SevenNet-l3i5 (machine-learned potential) run on Na4LiI5 (R-3m), +1% biaxial strain in the (11-20) plane finished: strain energy Es = 0.575 meV atom⁻¹, direction-averaged in-plane stress σip (positive for tension) = 0.273 GPa
MACE-MPA-0 (machine-learned potential) run on monoclinic Ta₄MoRuC₂N₄ (No. 8), under biaxial strain of +0.5% in the (001) plane (remark: doubtful: it relaxed to a cell whose proportions differ from the given one's by over 8%) finished: strain energy Es = 0.381 meV atom⁻¹, direction-averaged in-plane stress σip (positive for tension) = 1.030 GPa
PBEsol run on rhombohedral scandium indium sulfide ScIn₃S₆ (No. 148), (10-10) plane strained biaxially by +1%, remaining dimensions unchanged finished: strain energy Es = 2.200 meV atom⁻¹, direction-averaged in-plane stress σip (positive for tension) = 1.702 GPa
SevenNet-0 (machine-learned potential) run on cubic Zr-Ru-Co compound ZrRuCo₄ (No. 216), under biaxial strain of +2% in the (001) plane finished: strain energy Es = 6.208 meV atom⁻¹, direction-averaged in-plane stress σip (positive for tension) = 3.796 GPa
PET-OMat-S (machine-learned potential) run on tetragonal zinc vanadium selenide Zn₂VSe₄ (No. 82), under biaxial strain of +2.4% in the (001) plane finished: strain energy Es = 3.921 meV atom⁻¹, direction-averaged in-plane stress σip (positive for tension) = 1.028 GPa
PET-OMat-S (machine-learned potential) run on orthorhombic barium bismuth oxide Ba₂Bi₂O₅ (No. 46), under biaxial strain of -3% in the (001) plane finished: strain energy Es = 14.34 meV atom⁻¹, direction-averaged in-plane stress σip (positive for tension) = -3.763 GPa
r2SCAN+rVV10 run on hexagonal W₃Se₂Te₄ (No. 187), under biaxial strain of +1% in the (0001) plane finished: strain energy Es = 2.636 meV atom⁻¹, direction-averaged in-plane stress σip (positive for tension) = 1.727 GPa
vdW-DF run on stannite copper cadmium tin selenide (No. 121), -1% axial strain in the [100] direction finished: strain energy Es = 0.215 meV atom⁻¹, uniaxial normal stress (compression negative) = -0.249 GPa
MACE-MPA-0 (machine-learned potential) run on tetragonal Ta-W-Cr compound TaW₄Cr₄ (No. 139), under biaxial strain of +2% in the (001) plane finished: strain energy Es = 17.49 meV atom⁻¹, direction-averaged in-plane stress σip (positive for tension) = 9.414 GPa
EAM (force field) run on NiAl3 (Pmmm), +1.6% biaxial strain in the (001) plane finished: strain energy Es = 3.043 meV atom⁻¹, direction-averaged in-plane stress σip (positive for tension) = 2.249 GPa
MACE-MPA-0 (machine-learned potential) run on B20 cobalt monosilicide, -1% axial strain in the [111] direction finished: strain energy Es = 1.197 meV atom⁻¹, uniaxial normal stress (compression negative) = -3.598 GPa
PBEsol run on orthorhombic In₅GaAs₃Sb₃ (No. 25), under biaxial strain of -0.75% in the (100) plane finished: strain energy Es = 1.045 meV atom⁻¹, direction-averaged in-plane stress σip (positive for tension) = -0.689 GPa
r2SCAN run on Hf4WN4 (I4/m), +3.6% biaxial strain in the (100) plane, other dimensions held (remark: doubtful) finished: strain energy Es = 56.01 meV atom⁻¹
GFN1-xTB (tight binding) run on trigonal ordered Sn₀.₅₆₂₅Si₀.₄₃₇₅ (No. 156), under biaxial strain of +0.75% in the (0001) plane finished: strain energy Es = 0.509 meV atom⁻¹, direction-averaged in-plane stress σip (positive for tension) = 0.539 GPa
PBEsol run on NaSrHfNbO6 (F-43m), +2% biaxial strain in the (001) plane finished: strain energy Es = 12.85 meV atom⁻¹, direction-averaged in-plane stress σip (positive for tension) = 7.856 GPa
PET-OMat-S (machine-learned potential) run on orthorhombic V-Mo-Sn compound V₂MoSn (No. 40), (010) plane strained biaxially by +1.5%, remaining dimensions unchanged finished: strain energy Es = 8.192 meV atom⁻¹, direction-averaged in-plane stress σip (positive for tension) = 5.417 GPa
PET-OMAD-S (machine-learned potential) run on trigonal ordered ZnS₀.₆₂₅Se₀.₂₅Te₀.₁₂₅ (No. 156), under biaxial strain of +1.5% in the (0001) plane finished: strain energy Es = 3.922 meV atom⁻¹, direction-averaged in-plane stress σip (positive for tension) = 1.942 GPa
SevenNet-0 (machine-learned potential) run on tetragonal lithium strontium gold oxide LiSr₂AuO₄ (No. 123), (001) plane strained biaxially by +2%, remaining dimensions unchanged finished: strain energy Es = 9.261 meV atom⁻¹, direction-averaged in-plane stress σip (positive for tension) = 4.989 GPa
SOGGA run on rhombohedral In₅N₂As₂Sb (No. 160), +2% strain along [0001], no Poisson relaxation finished: strain energy Es = 3.613 meV atom⁻¹, uniaxial normal stress (compression negative) = 2.565 GPa
EAM (force field) run on tetragonal Pd-Pt-Ni compound PdPt₄Ni₃ (No. 139), (110) plane strained biaxially by +1.5%, remaining dimensions unchanged finished: strain energy Es = 8.967 meV atom⁻¹, direction-averaged in-plane stress σip (positive for tension) = 7.019 GPa
SevenNet-0 (machine-learned potential) run on TiNi4Al5 (P4/mmm), +1% biaxial strain in the (001) plane finished: strain energy Es = 0.729 meV atom⁻¹, direction-averaged in-plane stress σip (positive for tension) = 0.912 GPa
MACE-MPA-0 (machine-learned potential) run on trigonal Ga₂Al₂NP₃ (No. 156), +3% strain along [0001], no Poisson relaxation finished: strain energy Es = 9.650 meV atom⁻¹, uniaxial normal stress (compression negative) = 5.442 GPa
SevenNet-l3i5 (machine-learned potential) run on tetragonal Pd-Ag compound Pd₈Ag (No. 139), under biaxial strain of +2.4% in the (001) plane finished: strain energy Es = 5.733 meV atom⁻¹, direction-averaged in-plane stress σip (positive for tension) = 2.244 GPa
SevenNet-l3i5 (machine-learned potential) run on antiperovskite tetracobalt nitride, +2% strain along [001], no Poisson relaxation finished: strain energy Es = 3.358 meV atom⁻¹, uniaxial normal stress (compression negative) = 5.171 GPa
PET-MAD-S 1.6 (machine-learned potential) run on trigonal Hg₃Zn₃Se₄Te₂ (No. 156), under biaxial strain of +3% in the (0001) plane finished: strain energy Es = 12.56 meV atom⁻¹, direction-averaged in-plane stress σip (positive for tension) = 2.340 GPa
MACE-MPA-0 (machine-learned potential) run on Mg2Ti2Ir2InAl (P-4m2), -0.5% biaxial strain in the (001) plane finished: strain energy Es = 0.229 meV atom⁻¹, direction-averaged in-plane stress σip (positive for tension) = -0.463 GPa
PET-OMat-S (machine-learned potential) run on orthorhombic calcium manganese oxide Ca₂MnO₃ (No. 71), +2.4% axial strain in the [010] direction finished: strain energy Es = 3.433 meV atom⁻¹, uniaxial normal stress (compression negative) = 3.384 GPa
r2SCAN run on monoclinic AlTeS (No. 14), under +3% shear between [010] and [001] finished: strain energy Es = 5.623 meV atom⁻¹, tangential stress = 2.610 GPa
PET-OMat-S (machine-learned potential) run on hexagonal barium nickelate (No. 186), under biaxial strain of -1% in the (10-10) plane (remark: doubtful) finished: strain energy Es = 1.698 meV atom⁻¹, direction-averaged in-plane stress σip (positive for tension) = -2.070 GPa
PET-OMat-S (machine-learned potential) run on tetragonal V-Mn compound V₄Mn₅ (No. 139), under +1.5% shear between [001] and [100] finished: strain energy Es = 0.744 meV atom⁻¹, tangential stress = 1.364 GPa
PBEsol run on tetragonal Fe-Co-Mn-Ni compound Fe₃CoMnNi (No. 99), (001) plane strained biaxially by +1.6%, remaining dimensions unchanged (remark: doubtful) finished: strain energy Es = 6.262 meV atom⁻¹
r2SCAN run on FeSi-type cobalt monogermanide, (111) plane strained biaxially by +1.5%, remaining dimensions unchanged finished: strain energy Es = 6.271 meV atom⁻¹, direction-averaged in-plane stress σip (positive for tension) = 5.533 GPa